Computed values

compound	theory	remark	result
the Σ81 (778)[1-10] symmetric tilt grain boundary in bcc Mo	DFT-r2SCAN	-	radius of the largest sphere that contains no nucleus 2.14 angstrom
CH3C(CH2)NC(CH3)NC(CH2)CH3* → CH3C(CH2)NC(CH3)NCCH3* + CH2* on Ni-terminated δ-Ni2Si(100) (b < a < c)	harmonic transition-state theory on r2SCAN+rVV10//rev-vdW-DF2	the same calculation in rev-vdW-DF2 missed its lab check on barriers	decadic logarithm of the forward rate coefficient in s⁻¹ at 200 °C -3.3; decadic logarithm of the forward rate coefficient in s⁻¹ at 300 °C -0.3; decadic logarithm of the forward rate coefficient in s⁻¹ at 400 °C 1.8; lg(k_rev/s⁻¹) at 300 °C, site-normalised, unit coverages 8.7